formula, symmetry, case, method, remark, result
SnNi5, "R32, No. 155", ISPIN = 1, r2SCAN, doubtful: it includes the strain energy of another functional's geometry, ΔE relative to the ferromagnetic (FM) start 7.32 meV per Ni atom
C6H10ClNO2, "P-1, No. 2", -, HSE06+BSE, -, EB of the lowest-lying direct exciton 2.428 eV; excitation energy of the lowest-lying bright excitonic state 5.767 eV; refractive index at 589 nm including excitonic effects 1.677